Compound & Case & Functional & Remark & Cu 2p3/2 binding energy (referenced to the Fermi level, calibrated to one measured line) [eV] & Copper 2p3/2 core-electron binding energy shift (ΔCEBE) from the same level in the substrate [eV] \\
\hline
bare Cu(111) & surface Cu atom (bonded to 9 Cu, and to N of the adsorbate; 0.2 Å above the adsorbate-free surface's top heavy atom; one of 2 alike) beside the adsorbed product of the step SiMe3* → SiMe2* + Me* (earlier: SiMe3(NMe2) dissociates at its bond to NMe2), coverage 1.14 per nm² & RPBE ΔSCF on r2SCAN+rVV10 geometries & its lab check passed, but had no case like this; the product may have lower forms & 932.46 & -0.35 \\